Computed values

Task: estimate the PBEsol result for Pb2CdSTe2(11-20) [P-3m1] (film 10.8 angstroms in thickness).
Answer: specific surface energy 0.4 J/m2